Compound	System	Method	Remark	Result
gaseous CuI2	name: copper diiodide	ωB97M-V//ωB97X-D3(BJ)	the double hybrid and the other functionals disagree; includes a large, rough spin-orbit shift	first vertical ionization energy 8.73 eV
gaseous Rh(O2CH)	name: (formato)rhodium	PBE0-D3(BJ)//ωB97X-D3(BJ)	not checked against measurements	first vertical ionization energy 8.73 eV; adiabatic ionization energy 8.34 eV; vertical EA 0.97 eV
gaseous SMe	name: methanethiyl radical	CCSD(T)//ωB97X-D3(BJ)	not checked against measurements	first vertical ionization energy 9.26 eV; vertical EA 1.76 eV; vertical electron detachment energy of the anion 1.84 eV
gaseous SiCl3(Me-amd)	name: trichloro(N,N'-dimethylacetamidinato)silane	PBE0-D3(BJ)//ωB97X-D3(BJ)	not checked against measurements	first vertical ionization energy 8.73 eV; adiabatic ionization energy 8.33 eV; adiabatic EA 0.37 eV; vertical electron detachment energy of the anion 1.80 eV
gaseous Cu(OH)2	name: dihydroxocopper	B2GP-PLYP-D3(BJ)//ωB97X-D3(BJ)	not checked against measurements	first vertical ionization energy 10.01 eV; adiabatic ionization energy 9.83 eV
gaseous RhFCl	name: chlorofluororhodium	r²SCAN-D4//ωB97X-D3(BJ)	not checked against measurements	first vertical ionization energy 10.03 eV; vertical EA 2.78 eV; adiabatic EA 2.90 eV; vertical electron detachment energy of the anion 3.04 eV
gaseous CaCl	name: calcium monochloride	ωB97M-V//ωB97X-D3(BJ)	not checked against measurements	first vertical ionization energy 5.93 eV; adiabatic ionization energy 5.89 eV; vertical EA 1.16 eV; adiabatic EA 1.23 eV; vertical electron detachment energy of the anion 1.24 eV
gaseous SiF3(OAc)	name: (acetato)trifluorosilane	PBE0-D3(BJ)//ωB97X-D3(BJ)	not checked against measurements	first vertical ionization energy 11.20 eV; adiabatic ionization energy 10.54 eV; adiabatic EA 0.44 eV; vertical electron detachment energy of the anion 2.44 eV
gaseous TaF5(PMe3)	name: pentafluoro(trimethylphosphine)tantalum	PBE0-D3(BJ)//ωB97X-D3(BJ)	not checked against measurements	first vertical ionization energy 10.08 eV; first adiabatic ionization energy (cation fragmented but still loosely held together) 8.56 eV; adiabatic EA 0.54 eV; vertical electron detachment energy of the anion 1.32 eV
gaseous RuF(CO)2	name: dicarbonylfluororuthenium	B2GP-PLYP-D3(BJ)//ωB97X-D3(BJ)	not checked against measurements	first vertical ionization energy 10.08 eV; vertical EA 2.74 eV; adiabatic EA 2.99 eV; vertical electron detachment energy of the anion 3.09 eV
gaseous LaCl3	name: lanthanum trichloride	ωB97M-V//ωB97X-D3(BJ)	-	first vertical ionization energy 11.30 eV
gaseous FeOCl	name: chlorooxoiron	PBE0-D3(BJ)//ωB97X-D3(BJ)	not checked against measurements; a ground state's spin is unsure	first vertical ionization energy 10.81 eV; vertical EA 2.47 eV; adiabatic EA 2.53 eV
gaseous SiHEt	name: ethylhydridosilicon	CCSD(T)//ωB97X-D3(BJ)	not checked against measurements	first vertical ionization energy 8.55 eV; adiabatic ionization energy 8.11 eV; vertical electron detachment energy of the anion 0.83 eV
gaseous Se(OEt)2	name: diethoxoselenium	CCSD(T)//ωB97X-D3(BJ)	not checked against measurements	first vertical ionization energy 8.50 eV; adiabatic ionization energy 8.08 eV; adiabatic EA 0.75 eV; vertical electron detachment energy of the anion 2.63 eV
gaseous RuO2F	name: fluorodioxoruthenium	CCSD(T)//ωB97X-D3(BJ)	not checked against measurements	first vertical ionization energy 10.86 eV; vertical EA 2.58 eV; adiabatic EA 3.07 eV; vertical electron detachment energy of the anion 3.15 eV
gaseous MnCl2	name: manganese dichloride	PBE0-D3(BJ)//ωB97X-D3(BJ)	not checked against measurements	first vertical ionization energy 10.66 eV; adiabatic ionization energy 10.60 eV; vertical EA 1.31 eV; adiabatic EA 1.33 eV; vertical electron detachment energy of the anion 1.36 eV
gaseous MoO2F	name: fluorodioxomolybdenum	ωB97M-V//ωB97X-D3(BJ)	not checked against measurements	first vertical ionization energy 9.93 eV; adiabatic ionization energy 9.64 eV; vertical EA 2.10 eV; adiabatic EA 2.33 eV; vertical electron detachment energy of the anion 2.47 eV
gaseous SOF	name: fluorooxosulfur	r²SCAN-D4//ωB97X-D3(BJ)	not checked against measurements	first vertical ionization energy 10.09 eV; adiabatic ionization energy 9.94 eV; vertical EA 0.78 eV; vertical electron detachment energy of the anion 1.36 eV
gaseous GaMeF2	name: difluoro(methyl)gallium	B2GP-PLYP-D3(BJ)//ωB97X-D3(BJ)	-	first vertical ionization energy 12.24 eV
gaseous SbOF2	name: difluorooxoantimony	PBE0-D3(BJ)//ωB97X-D3(BJ)	not checked against measurements	first vertical ionization energy 11.51 eV; vertical EA 3.31 eV; adiabatic EA 3.72 eV; vertical electron detachment energy of the anion 4.03 eV
gaseous Hdmae	name: 2-dimethylaminoethanol	ωB97M-V//ωB97X-D3(BJ)	-	first vertical ionization energy 8.82 eV; adiabatic ionization energy 7.60 eV
gaseous Cr(acac)2	name: bis(acetylacetonato)chromium	B2GP-PLYP-D3(BJ)//ωB97X-D3(BJ)	not checked against measurements	first vertical ionization energy 7.47 eV; adiabatic ionization energy 6.58 eV; adiabatic EA 0.01 eV; vertical electron detachment energy of the anion 0.26 eV
gaseous MoO2(NEtMe)	name: (ethylmethylamido)dioxomolybdenum	r²SCAN-D4//ωB97X-D3(BJ)	not checked against measurements	first vertical ionization energy 8.13 eV; adiabatic ionization energy 7.77 eV; vertical EA 1.17 eV; adiabatic EA 1.34 eV; vertical electron detachment energy of the anion 1.33 eV
gaseous CoCl2(NHMe2)	name: dichloro(dimethylamine)cobalt	PBE0-D3(BJ)//ωB97X-D3(BJ)	not checked against measurements	first vertical ionization energy 9.02 eV; adiabatic ionization energy 8.78 eV; vertical EA 1.13 eV; adiabatic electron affinity (optimised anion fragmented but still loosely held together) 1.41 eV; VDE of the anionic complex of weakly interacting fragments 2.81 eV